RPBE//rev-vdW-DF2 predicts that the reaction cyclo[C(CH2CH3)CH2CH2CH2CH2CH]* → cyclo[C(CH2CH3)CH2CH2CH2CHCH]* + H* on Mo(321) has an activation barrier from the adsorbed reactant of 0.33 eV and an energy of the transition state relative to the gas-phase reactant of -0.02 eV.